Calculated properties

HSE06 ΔSCF on r2SCAN+rVV10 geometries gives a C atom (in C4H10Al; bonded to 3 H and C; one of 2 alike) of reacted AlEt3 (split into C4H10Al (on Hf and O) and C2H5 (on Hf)) on pristine (001) facet of m-HfO2 (coverage 0.95 per nm²) (remark: its lab check passed, but had no case like this; the surface is metastable, as it has a lower form; other products may be lower) an EB(C 1s) (adsorbate-free surface E_vac = 0, calibrated to one experimental line) of 289.74 eV.

HSE06 ΔSCF on r2SCAN+rVV10 geometries gives a C atom (in C6H18N3Ti; bonded to 3 H and N; one of 6 alike) of the adsorbed product of the step Ge-H* + Ti(NMe2)4 → Ge-Ti(NMe2)3* + HNMe2 on Ge(100)-(2×1) with two H atoms per dimer, one at each end (coverage 0.78 per nm²) (remark: its lab check passed, but had no case like this; the product may have lower forms) an EB(C 1s) (adsorbate-free surface E_vac = 0, calibrated to one experimental line) of 290.87 eV.

r2SCAN ΔSCF on r2SCAN+rVV10 geometries predicts that a C atom (bonded to O and 2 C; one of 2 alike) of intact adsorbed acetylacetone (enol) on bare Cu2O (111) substrate (coverage 0.81 per nm²) (remark: its lab check passed, but had no case like this; another termination may be more stable; the surface is metastable, as it has a lower form; includes a rearrangement of the slab; less sure, as electrons probably drifted into a level that the hole pulls down) has an EB(C 1s) (adsorbate-free surface E_vac = 0, calibrated to one experimental line) of 291.59 eV.

r2SCAN ΔSCF on r2SCAN+rVV10 geometries predicts that a C atom (bonded to 3 F and C; one of 2 alike) of intact adsorbed hexafluoroacetylacetone (enol) on Al2O3 (amorphous, 7.2 surface F per nm²) (coverage 0.90 per nm²) (remark: its lab check passed, but had no case like this; one small patch, and a learned potential made the glass; the surface is metastable, as it has a lower form) has an EB(C 1s) (adsorbate-free surface E_vac = 0, calibrated to one experimental line) of 299.01 eV.

r2SCAN ΔSCF on r2SCAN+rVV10 geometries gives a C atom (bonded to 2 H, O and C; one of 4 alike) of intact adsorbed Si(OEt)4 on dehydrated amorphous SiO2 surface exposing strained silicon atoms and bearing 1.4 free OH groups per square nanometer (coverage 0.69 per nm²) (remark: its lab check passed, but had no case like this; one small patch, and a learned potential made the glass; the surface is metastable, as it has a lower form; at best metastable, as a reacted form is lower) an EB(C 1s) (adsorbate-free surface E_vac = 0, calibrated to one experimental line) of 292.39 eV.

RPBE ΔSCF on r2SCAN+rVV10 geometries gives a C atom (bonded to H, C and Co, and to Si of the surface) of intact adsorbed dicobalt hexacarbonyl tert-butylacetylene on clean NiSi(010) (Pnma setting, b the shortest axis) (coverage 0.44 per nm²) (remark: its lab check passed, but had no case like this; the thin slab distorts; the surface is metastable, as it has a lower form; partly dissociated, with a bond stretched by over 18%; a bond of the surface opens) an EB(C 1s) (EF = 0, calibrated to one experimental line) of 282.98 eV.

r2SCAN ΔSCF on r2SCAN+rVV10 geometries predicts that a C atom (in a molecule with no bond to the surface; bonded to 3 H and N; one of 4 alike) of intact adsorbed Zr(NEtMe)4 on β-Si3N4(0001) slab terminated by 6.0 NH2 and 6.0 NH per square nanometer of surface (coverage 0.67 per nm²) (remark: its lab check passed, but had no case like this) has an EB(C 1s) (adsorbate-free surface E_vac = 0, calibrated to one experimental line) of 289.67 eV.

r2SCAN ΔSCF on r2SCAN+rVV10 geometries predicts that a surface C atom (bonded to 3 Si, and to C of the adsorbate; level with the adsorbate-free surface's top heavy atom) beside intact adsorbed aniline on clean 4H-SiC(11-20) surface (coverage 0.93 per nm²) has an EB(C 1s) (adsorbate-free surface E_vac = 0, calibrated to one experimental line) of 288.81 eV, a XPS chemical shift of C 1s from the substrate component of 1.01 eV, an initial-state contribution to the C 1s core-level shift relative to the substrate peak of 0.88 eV and a final-state (screening) contribution to the C 1s binding energy shift from the substrate line of 0.13 eV.

PBEsol ΔSCF on r2SCAN+rVV10 geometries predicts that a C atom (bonded to 2 H, N and C; one of 2 alike) of intact adsorbed HNEt2 on bare Cu(111) slab (coverage 1.14 per nm²) (remark: its lab check passed, but had no case like this; the hole is probably overscreened in this small cell) has an EB(C 1s) (EF = 0, calibrated to one experimental line) of 285.72 eV.

HSE06 ΔSCF on r2SCAN+rVV10 geometries predicts that a C atom (in C2H6Ga; bonded to 3 H and Ga; one of 2 alike) of the adsorbed product of the step Si-H* + GaMe3 → Si-GaMe2* + CH4 on H/Si0.5Ge0.5(100)-(2×1) with two H per dimer, one on each atom (coverage 0.82 per nm²) (remark: its lab check passed, but had no case like this; one random arrangement of the alloy; the product may have lower forms) has an EB(C 1s) (adsorbate-free surface E_vac = 0, calibrated to one experimental line) of 288.56 eV.

r2SCAN ΔSCF on r2SCAN+rVV10 geometries predicts that a C atom (in C9H17N2Zr; bonded to H, 2 C and Zr; one of 5 alike) of the adsorbed product of the step ZrCp(NMe2)3 → Zr(C5H5)(NMe2)2* + NMe2* on clean wurtzite ZnO(10-10) (coverage 0.75 per nm²) (remark: its lab check passed, but had no case like this; the product may have lower forms) has an EB(C 1s) (adsorbate-free surface E_vac = 0, calibrated to one experimental line) of 290.44 eV.

r2SCAN ΔSCF on r2SCAN+rVV10 geometries gives a C atom (in C2H6N; bonded to 3 H and N; one of 2 alike) of reacted ZrCp(NMe2)3 (split into C9H17N2Zr (on Si and Ti) and C2H6N (on Ti)) on clean C54-TiSi2(001) (coverage 0.64 per nm²) (remark: its lab check passed, but had no case like this; the thin slab distorts; the surface is metastable, as it has a lower form; other products may be lower) an EB(C 1s) (EF = 0, calibrated to one experimental line) of 285.40 eV.

RPBE ΔSCF on r2SCAN+rVV10 geometries predicts that a C atom (in C3H9Si; bonded to 3 H and Si, and to Ru of the surface; one of 2 alike) of the adsorbed product of the step SiMe3(NMe2) → SiMe3* + NMe2* on bare Ru(0001) slab (coverage 0.99 per nm²) (remark: its lab check passed, but had no case like this; the product may have lower forms) has an EB(C 1s) (EF = 0, calibrated to one experimental line) of 283.80 eV.

PBEsol ΔSCF on r2SCAN+rVV10 geometries predicts that a C atom (in C2H6Ga; bonded to 3 H and Ga) of the adsorbed product of the step GaMe3 → GaMe2* + Me* on bare W(110) slab (coverage 0.88 per nm²) (remark: its lab check passed, but had no case like this; the product may have lower forms) has an EB(C 1s) (EF = 0, calibrated to one experimental line) of 283.53 eV.

RPBE ΔSCF on r2SCAN+rVV10 geometries predicts that a C atom (bonded to 3 H and C) of intact adsorbed HNEtMe on bare TiN (100) substrate (coverage 0.86 per nm²) (remark: its lab check passed, but had no case like this; the hole is probably overscreened in this small cell) has an EB(C 1s) (EF = 0, calibrated to one experimental line) of 286.29 eV.

HSE06 ΔSCF on r2SCAN+rVV10 geometries predicts that a C atom (bonded to 3 H and C) of intact adsorbed BuSH on pristine (-111) facet of m-ZrO2 (coverage 0.75 per nm²) (remark: its lab check passed, but had no case like this; at best metastable, as a reacted form is lower) has an EB(C 1s) (adsorbate-free surface E_vac = 0, calibrated to one experimental line) of 289.72 eV.

r2SCAN ΔSCF on r2SCAN+rVV10 geometries gives a C atom (in C4H11NSi; bonded to 3 H and C) of reacted SiH3(NEt2) (split into C4H11NSi (on Mo) and 2 × H (on Mo)) on bare Mo(110) slab (coverage 0.89 per nm²) (remark: its lab check passed, but had no case like this; other products may be lower; the hole is probably overscreened in this small cell; a charge-transfer final state, so the main line may lie higher) an EB(C 1s) (EF = 0, calibrated to one experimental line) of 285.61 eV.

RPBE ΔSCF on r2SCAN+rVV10 geometries predicts that a C atom (in C3H9Si; bonded to 3 H and Si) of reacted SiMe3Cl (split into C3H9Si (on Ta) and Cl (on Ta)) on bare Ta(110) slab (coverage 0.81 per nm²) (remark: its lab check passed, but had no case like this; other products may be lower) has an EB(C 1s) (EF = 0, calibrated to one experimental line) of 283.88 eV.

PBEsol ΔSCF on r2SCAN+rVV10 geometries gives a C atom (bonded to 2 H, N and C; C-N 1.50 Å, C-C 1.52 Å; one of 2 alike) of intact adsorbed Hf(NEtMe)4 on clean Si(100)-p(2×2) surface with asymmetric dimers (coverage 0.42 per nm²) (remark: its lab check passed, but had no case like this) an EB(C 1s) (adsorbate-free surface E_vac = 0, calibrated to one experimental line) of 290.81 eV.

RPBE ΔSCF on r2SCAN+rVV10 geometries predicts that a C atom (bonded to 3 H and C; one of 2 alike) of intact adsorbed ZnEt2 on distorted, bare (100) slab of cubic TaN (coverage 0.65 per nm²) (remark: its lab check passed, but had no case like this; the thin slab distorts; the surface is metastable, as it has a lower form; the slab is probably too thin, so it may be 0.4 eV off) has an EB(C 1s) (EF = 0, calibrated to one experimental line) of 285.49 eV.

r2SCAN ΔSCF on r2SCAN+rVV10 geometries gives a C atom (in C5H5; bonded to H and 2 C, and to Ir of the surface; one of 5 alike) of reacted MgCp2 (split into C5H5Mg (on Ir) and C5H5 (on Ir)) on bare Ir(111) (coverage 0.98 per nm²) (remark: its lab check passed, but had no case like this; other products may be lower) an EB(C 1s) (EF = 0, calibrated to one experimental line) of 284.18 eV.

r2SCAN ΔSCF on r2SCAN+rVV10 geometries gives a C atom (in C4H10Ga; bonded to 2 H, C and Ga; one of 2 alike) of reacted GaEt3 (split into C4H10Ga (on Al and N) and C2H5 (on Al)) on bare AlN (10-10) substrate (coverage 1.08 per nm²) (remark: its lab check passed, but had no case like this; other products may be lower) an EB(C 1s) (adsorbate-free surface E_vac = 0, calibrated to one experimental line) of 289.35 eV.

HSE06 ΔSCF on r2SCAN+rVV10 geometries predicts that a C atom (in C4H10Al; bonded to 2 H, C and Al) of reacted AlEt3 (split into C4H10Al (on Ga and O) and C2H5 (on Ga)) on clean β-Ga2O3(010) surface (coverage 0.73 per nm²) (remark: its lab check passed, but had no case like this; the surface is metastable, as it has a lower form; other products may be lower) has an EB(C 1s) (adsorbate-free surface E_vac = 0, calibrated to one experimental line) of 289.48 eV.

PBEsol ΔSCF on r2SCAN+rVV10 geometries predicts that a C atom (bonded to 3 H and N; one of 8 alike) of intact adsorbed Hf(NMe2)4 on clean bixbyite In2O3(111) surface (coverage 0.56 per nm²) (remark: its lab check passed, but had no case like this) has an EB(C 1s) (adsorbate-free surface E_vac = 0, calibrated to one experimental line) of 290.80 eV.